Within r²SCAN+rVV10, potassium barium indium telluride (KBa2InTe3) [R3m] is found to have a volume per atom of 41.8 A^3/atom.
Within r2SCAN, Cd2SnGe2Te3Se2 [P3m1] is found to have a ρ of 5.76 g/cm^3, an energy above the lowest-energy combination of other phases of 55 meV atom⁻¹ and a cohesive energy of the solid of 2.83 eV atom⁻¹.